{"compound": "ZnAl2Te4", "space_group": "I-4", "method": "DFT (PBEsol)", "energy relative to the P-42m structure [meV/atom]": -5.82}
{"compound": "defect chalcopyrite Al2ZnSe4", "method": "WC", "remark": "doubtful: it includes the strain energy of another functional's geometry", "energy relative to the P-42m structure [meV/atom]": -6.13}
{"compound": "Al2MgSe4", "space_group": "R-3m", "method": "DFT-LDA", "remark": "doubtful: it includes the strain energy of another functional's geometry", "energy relative to the P-42m structure [meV/atom]": -1.77}